fluorite-type NiSi₂; rSCAN; density of electronic states g(E) within roughly 0.2 eV on either side of the Fermi level 0.270 states/eV per atom; mean carrier speed at the Fermi energy 7.181 10⁵ m/s
BiAgO₃ [R3̄], -0.8% biaxial strain parallel to (0001); PBEsol (remark: doubtful); density of electronic states g(E) within roughly 0.2 eV on either side of the Fermi level 0.232 states/eV per atom
rock salt HgO; LDA (remark: doubtful); density of electronic states g(E) within roughly 0.2 eV on either side of the Fermi level 0.259 states/eV per atom
Pt₄MgNa [P6̄]; PBE; density of electronic states g(E) within roughly 0.2 eV on either side of the Fermi level 0.492 states/eV per atom
NiRuSi₄ [P4/mmm], +1.5% biaxial strain parallel to (110); PBE; density of electronic states g(E) within roughly 0.2 eV on either side of the Fermi level 0.351 states/eV per atom; elastic strain energy 3.206 meV per atom; mean in-plane stress σ_∥ (positive = tensile) 2.376 GPa
PtCu₄Co₃ [P3m1], +2.4% biaxial strain parallel to (0001); PBEsol; density of electronic states g(E) within roughly 0.2 eV on either side of the Fermi level 0.680 states/eV per atom; spin polarisation near the Fermi level -50.04 %; highest spin magnetic moment among all atomic sites 1.660 Bohr magnetons; elastic strain energy 16.18 meV per atom; mean in-plane stress σ_∥ (positive = tensile) 8.593 GPa
Cr₃Ge [Pm3̄n]; r2SCAN; density of electronic states g(E) within roughly 0.2 eV on either side of the Fermi level 0.713 states/eV per atom
CoRe₂Si [F4̄3m]; WC; density of electronic states g(E) within roughly 0.2 eV on either side of the Fermi level 0.675 states/eV per atom; mean carrier speed at the Fermi energy 2.930 10⁵ m/s; spin polarisation near the Fermi level -18.08 %; highest spin magnetic moment among all atomic sites 1.420 Bohr magnetons
Ge4C [Imma]; r2SCAN; density of electronic states g(E) within roughly 0.2 eV on either side of the Fermi level 0.162 states/eV per atom
CaNi2As2 [I4/mmm], on the lattice of EuNi2As2; SCAN; density of electronic states g(E) within roughly 0.2 eV on either side of the Fermi level 0.468 states/eV per atom
TiSeTe, nanosheet, at the lattice parameters of MoSeTe; PBE; density of electronic states g(E) within roughly 0.2 eV on either side of the Fermi level 0.767 states/eV per atom
CuAg [P3m1], -1.5% biaxial strain parallel to (112̄0); LDA; density of electronic states g(E) within roughly 0.2 eV on either side of the Fermi level 0.270 states/eV per atom; mean carrier speed at the Fermi energy 11.48 10⁵ m/s; mean in-plane stress σ_∥ (positive = tensile) -2.407 GPa